DFT results

We ran r2SCAN+SOC on triclinic C₁₂H₇CuF₅N (P1̄) and found that its spin splitting of the valence band is 0.00 meV, its linear-in-k valence-band spin-splitting parameter is 0.00 eV Å, its conduction-band spin splitting is 0.00 meV and its conduction-band spin-splitting coefficient α is 0.00 eV Å.
When tetragonal SnTiO₄ (I4₁md) is calculated with r2SCAN+SOC, the spin splitting of the valence band is 0.00 meV and the conduction-band spin splitting is 0.00 meV.
When tetragonal Hg₂K₃Cl₂F₅ (I4/mmm) is calculated with r2SCAN+SOC, the spin splitting of the valence band is 0.00 meV, the linear-in-k valence-band spin-splitting parameter is 0.00 eV Å, the conduction-band spin splitting is 0.00 meV and the conduction-band spin-splitting coefficient α is 0.00 eV Å.
When monoclinic C₁₂H₁₀Cl₃P (C2/c) is calculated with r2SCAN+SOC, the spin splitting of the valence band is 0.00 meV, the linear-in-k valence-band spin-splitting parameter is 0.00 eV Å, the conduction-band spin splitting is 0.00 meV and the conduction-band spin-splitting coefficient α is 0.00 eV Å.
We ran r2SCAN+SOC on trigonal NaRbGe₂As₂ (P3m1) and found that its spin splitting of the valence band is 54 meV and its conduction-band spin splitting is 4 meV.
When RbK2P (Fm-3m) is calculated with r2SCAN+SOC, the spin splitting of the valence band is 0.00 meV, the linear-in-k valence-band spin-splitting parameter is 0.00 eV Å, the conduction-band spin splitting is 0.00 meV and the conduction-band spin-splitting coefficient α is 0.00 eV Å.
When FrOCN (Ima2) is calculated with r2SCAN+SOC, the spin splitting of the valence band is 0.00 meV, the conduction-band spin splitting is 0.00 meV and the conduction-band spin-splitting coefficient α is 0.05 eV Å.
We ran r2SCAN+SOC on antiferroelectric NH₄H₂PO₄ and found that its spin splitting of the valence band is 0.00 meV and its conduction-band spin splitting is 0.00 meV.
When LaZnAl11O19 (P63mc) is calculated with r2SCAN+SOC, the spin splitting of the valence band is 3 meV and the conduction-band spin splitting is 0.00 meV.
When KPaSb2 (R-3m) is calculated with r2SCAN+SOC, the spin splitting of the valence band is 0.00 meV, the linear-in-k valence-band spin-splitting parameter is 0.00 eV Å, the conduction-band spin splitting is 0.00 meV and the conduction-band spin-splitting coefficient α is 0.00 eV Å.
When rhombohedral LiF₃ (R3̄m) is calculated with r2SCAN+SOC, the spin splitting of the valence band is 0.00 meV, the linear-in-k valence-band spin-splitting parameter is 0.00 eV Å, the conduction-band spin splitting is 0.00 meV and the conduction-band spin-splitting coefficient α is 0.00 eV Å.
When trigonal AgLuSe₂ (P3̄m1) is calculated with r2SCAN+SOC, the spin splitting of the valence band is 0.00 meV, the linear-in-k valence-band spin-splitting parameter is 0.00 eV Å, the conduction-band spin splitting is 0.00 meV and the conduction-band spin-splitting coefficient α is 0.00 eV Å.
When monoclinic ScBi₂Na₃O₆ (C2/m) is calculated with r2SCAN+SOC, the spin splitting of the valence band is 0.00 meV, the linear-in-k valence-band spin-splitting parameter is 0.00 eV Å, the conduction-band spin splitting is 0.00 meV and the conduction-band spin-splitting coefficient α is 0.00 eV Å.
When CsBiBe2Cl8 (R-3) is calculated with r2SCAN+SOC, the spin splitting of the valence band is 0.00 meV, the linear-in-k valence-band spin-splitting parameter is 0.00 eV Å, the conduction-band spin splitting is 0.00 meV and the conduction-band spin-splitting coefficient α is 0.00 eV Å.
We ran r2SCAN+SOC on monoclinic ZnBiBaF₇ (P2₁/c) and found that its spin splitting of the valence band is 0.00 meV, its linear-in-k valence-band spin-splitting parameter is 0.00 eV Å, its conduction-band spin splitting is 0.00 meV and its conduction-band spin-splitting coefficient α is 0.00 eV Å.
When rhombohedral PbRb₂Te₃O₁₂ (R3̄m) is calculated with r2SCAN+SOC, the spin splitting of the valence band is 0.00 meV, the linear-in-k valence-band spin-splitting parameter is 0.00 eV Å, the conduction-band spin splitting is 0.00 meV and the conduction-band spin-splitting coefficient α is 0.00 eV Å.
We ran r2SCAN+SOC on monoclinic B₂S₂O₉ (C2) and found that its spin splitting of the valence band is 7 meV and its conduction-band spin splitting is 0.00 meV.
We ran r2SCAN+SOC on C2H8AuBrN4S2 (C2/c) and found that its spin splitting of the valence band is 0.00 meV, its linear-in-k valence-band spin-splitting parameter is 0.00 eV Å, its conduction-band spin splitting is 0.00 meV and its conduction-band spin-splitting coefficient α is 0.00 eV Å.
We ran r2SCAN+SOC on monoclinic HgBiO₂Cl (P2₁/m) and found that its spin splitting of the valence band is 0.00 meV, its linear-in-k valence-band spin-splitting parameter is 0.00 eV Å, its conduction-band spin splitting is 0.00 meV and its conduction-band spin-splitting coefficient α is 0.00 eV Å.
When orthorhombic AuLaO₂ (Immm) is calculated with r2SCAN+SOC, the spin splitting of the valence band is 0.00 meV, the linear-in-k valence-band spin-splitting parameter is 0.00 eV Å, the conduction-band spin splitting is 0.00 meV and the conduction-band spin-splitting coefficient α is 0.00 eV Å.
When tetragonal PdCs₂I₂Br₄ (I4/mmm) is calculated with r2SCAN+SOC, the spin splitting of the valence band is 0.00 meV, the linear-in-k valence-band spin-splitting parameter is 0.00 eV Å, the conduction-band spin splitting is 0.00 meV and the conduction-band spin-splitting coefficient α is 0.00 eV Å.
We ran r2SCAN+SOC on monoclinic RbLuS₂O₈ (P2/c) and found that its spin splitting of the valence band is 0.00 meV, its linear-in-k valence-band spin-splitting parameter is 0.00 eV Å, its conduction-band spin splitting is 0.00 meV and its conduction-band spin-splitting coefficient α is 0.00 eV Å.
We ran r2SCAN+SOC on triclinic C₃₀H₃₄ (P1̄) and found that its spin splitting of the valence band is 0.00 meV, its linear-in-k valence-band spin-splitting parameter is 0.00 eV Å, its conduction-band spin splitting is 0.00 meV and its conduction-band spin-splitting coefficient α is 0.00 eV Å.
We ran r2SCAN+SOC on rhombohedral ordered Mg₀.₇₅Zn₀.₂₅Br₂ (R3̄m) and found that its spin splitting of the valence band is 0.00 meV, its linear-in-k valence-band spin-splitting parameter is 0.00 eV Å, its conduction-band spin splitting is 0.00 meV and its conduction-band spin-splitting coefficient α is 0.00 eV Å.